When MnTeO4 (I41md) is calculated with a test of r²SCAN+U's magnetic order (no splitting calculated) (remark: not an altermagnet), the average altermagnetic spin splitting (HSE06) is 0.000 eV. When Ba1 Mn1 O2 (I-42d, no. 122) is calculated with HSE06, the average altermagnetic spin splitting (HSE06) is 0.013 eV. We ran a study of an altermagnet's splitting in HSE06 (with r²SCAN+U's k-mesh correction) on Bi1 Cr1 O3 (Ima2, no. 46) (remark: from a coarse k-mesh) and found that its average altermagnetic spin splitting (HSE06) is 0.050 eV. We ran HSE06 on Fe1 O3 (C2/m, no. 12) and found that its average altermagnetic spin splitting (HSE06) is 0.145 eV. We ran a test of r²SCAN+U's magnetic order (no splitting calculated) on Li2 O5 V3 (P-1, no. 2) and found that its average altermagnetic spin splitting (HSE06) is 0.000 eV. We ran HSE06 on Fe3 Mn1 O12 Y4 (P21/c, no. 14) and found that its average altermagnetic spin splitting (HSE06) is 0.180 eV. When Co1 F6 Mn1 (P-1, no. 2) is calculated with a test of r²SCAN+U's magnetic order (no splitting calculated) (remark: not an altermagnet), the average altermagnetic spin splitting (HSE06) is 0.000 eV. When Ge1 Ni2 O4 (Fd-3m, no. 227) is calculated with a test of r²SCAN+U's magnetic order (no splitting calculated) (remark: not an altermagnet), the average altermagnetic spin splitting (HSE06) is 0.000 eV. When Li1 Ni1 O2 (C2/m, no. 12) is calculated with a test of r²SCAN+U's magnetic order (no splitting calculated) (remark: not an altermagnet), the average altermagnetic spin splitting (HSE06) is 0.000 eV. We ran a test of r²SCAN+U's magnetic order (no splitting calculated) on CuMoO4 (I41md) (remark: not an altermagnet) and found that its average altermagnetic spin splitting (HSE06) is 0.000 eV. When Ga1 O4 V2 (I41md, no. 109) is calculated with HSE06, the average altermagnetic spin splitting (HSE06) is 0.083 eV. When Ba1 Ir1 O4 (P-1, no. 2) is calculated with a test of r²SCAN's magnetic order (no splitting calculated) (remark: not an altermagnet), the average altermagnetic spin splitting (HSE06) is 0.000 eV.